First-principles data

At the DFT-r2SCAN level, the Fe₅Si₃(112̄2) surface [P6₃/mcm] shows a surface formation energy of 1.92 J/m2.